ωB97M-V//r2SCAN+rVV10 gives the etch step (*O)3Si(OH) + HF(g) + HF(g) → (*O)2SiF(OH) + *OH + HF(g) (HF breaking the Si-O back bond, with a second HF as the proton's relay) on α-cristobalite SiO2(101) with 4.9 single silanols per nm² (1.63 nm² cell) (remark: not checked against measurements; a better way to the gas may need less) a reaction energy of the product desorption step of 0.54 eV.

rev-vdW-DF2//r2SCAN+rVV10 predicts that the etch step *Ti + *OH + HBr(g) → *Ti-Br + H2O(g) (HBr turning OH into H2O) on hydroxylated anatase TiO$_2$(001) with 4.7 μ1-OH per nm² (A = 1.28 nm² per surface cell) (remark: not checked against measurements; a better way to the gas may need less) has a reaction energy of the product desorption step of 1.64 eV.

r2SCAN+rVV10 predicts that the reaction Si2H6(g) + Cl* → SiH3* + SiH3Cl(g) (exchange with a surface group; the two bonds swap partners) at a surface Ge atom next to Si on Cl-covered Si(001)-2×1 (lateral cell area of 2.36 nm²) (remark: not checked against measurements; includes a rearrangement after desorption) has an E$_{des}$ (product) of -0.12 eV.

rev-vdW-DF2//r2SCAN+rVV10 gives the etch step *Ti + *OH + HCl(g) → *Ti-Cl + H2O(g) (HCl turning OH into H2O) on TiN(111), with a full layer of O in the places of the next N, and H on one O in three (A = 0.93 nm² per surface cell) (remark: not checked against measurements; a better way to the gas may need less; a surface atom is also pulled from its site) a reaction energy of the product desorption step of 0.83 eV.

r2SCAN+rVV10 gives the etch step *RuCl + *Cl → RuCl2(g) (the Ru is an adatom, and takes Cl from the terrace) on Ru(0001) with a terrace Cl density of 4.0 per nm² (A = 1.01 nm² per surface cell) (remark: not checked against measurements; the open-shell product is less sure; the product is barely a minimum) a reaction energy of the product desorption step of 4.32 eV.

ωB97M-V//r2SCAN+rVV10 with a CCSD(T) cluster correction predicts that the reaction N-H* + SiH3(NSi2H6) → N-SiH2(NSi2H6)* + H2 (first ligand exchange) on (0001) surface of β-Si$_3$N$_4$ covered by 6.0 NH$_2$ and 6.0 NH per nm² (lateral cell area of 1.50 nm²) (remark: not checked against measurements; includes a rearrangement after desorption) has an E$_{des}$ (product) of -0.06 eV.

RPBE//r2SCAN+rVV10 gives the etch step *OH + *OH → *O + H2O(g) (H2O forming from OH and a neighbouring OH; once the site has reacted with 2 HBr) on bare amorphous HfO2 (1.19 nm² cell) (remark: not checked against measurements; one patch of a glass that a learned potential made) a reaction energy of the product desorption step of 0.70 eV.

ωB97M-V//r2SCAN+rVV10 with a CCSD(T) cluster correction gives the reaction GeH4(g) + Cl* → H* + GeH3Cl(g) (exchange with a surface group; the two bonds swap partners) at a surface Si atom on Cl-covered Si(001)-2×1, strained by −1.5% in its plane (2.29 nm² cell) (remark: not checked against measurements; includes a rearrangement after desorption) an E$_{des}$ (product) of 0.02 eV.

rev-vdW-DF2//r2SCAN+rVV10 predicts that the etch step *MoF4 + *F → MoF5(g) (the Mo is an adatom, and takes F from the terrace) on Mo(110) with a terrace F density of 8.0 per nm² (A = 1.12 nm² per surface cell) (remark: not checked against measurements; the open-shell product is less sure; the product is barely a minimum) has a reaction energy of the product desorption step of 3.22 eV.

r2SCAN+rVV10 predicts that the reaction N-H* + GaMe3 → N-GaMe2* + CH4 (first ligand exchange) on (10$\bar{1}$0) surface of AlN with one NH$_2$ group on each outermost aluminum atom and one hydrogen atom on each outermost nitrogen atom (lateral cell size 0.93 nm²) (remark: not checked against measurements; includes a rearrangement after desorption) has an energy cost of releasing the product molecule from the surface into the gas phase of -0.12 eV.

HSE06-D3(BJ)//r2SCAN+rVV10 predicts that the ligand transfer F* + TiCl4 → Cl* + TiFCl3, which hands Cl to a top Zn atom (originally bonded to 4 F and 1 O) on fluorinated (10$\bar{1}$0)-oriented wurtzite ZnO, fluorine areal density 11.9×10¹⁴ cm⁻² (A = 1.34 nm² per surface cell) (remark: not checked against measurements; includes a rearrangement after desorption; the surface is metastable, as it has a lower form) has a reaction energy of the product desorption step of -0.18 eV.

r2SCAN+rVV10 predicts that the reaction O-H* + ZrCp(NMe2)3 → O-Zr(C5H5)(NMe2)2* + HNMe2 (first ligand exchange) on hydroxylated α-Al$_2$O$_3$ substrate, (0001) face, bridging OH site density 15.3 nm⁻² (lateral cell area of 1.37 nm²) (remark: not checked against measurements; includes a rearrangement after desorption) has an E$_{des}$ (product) of -0.40 eV.